DFT results

Formula & Space group & System & Functional & Remark & Result \\
\hline
ScAlN2 & R3m & -0.75% biaxial strain in the (10-10) plane & PBEsol & doubtful & average electron effective mass 1.62 m_e \\
In2GaAlS6 & P-6m2 & at 1.5 GPa & LAK & doubtful & hole eff. mass (directional harmonic avg.) 1.153 m_e \\
ordered Al$_{0.5}$Ga$_{0.5}$P & P4/mmm & - & r2SCAN & - & bulk modulus 104 GPa \\
KFeSe$_{2}$ & C2/c & +1.5% biaxial strain in the (001) plane, other dimensions held & PBEsol & - & magnetic moment 0.0 Bohr magnetons per atom \\
Y2TaNbO8 & P-4m2 & - & PBE & - & calculated minimum direct energy gap 2.454 eV \\
Pb2SSe & R-3m & - & rSCAN & - & ΔH$_{f}$ -0.7 eV atom⁻¹ \\
CuSe2NbO7 & Cmcm & - & MACE-MPA-0+D3(BJ) (machine-learned potential) & - & ΔH$_{f}$ -1.4 eV atom⁻¹ \\
Si3GeSn2 & I-4m2 & at 2 GPa & PBEsol & - & calculated E$_{gap}$ 0.2 eV \\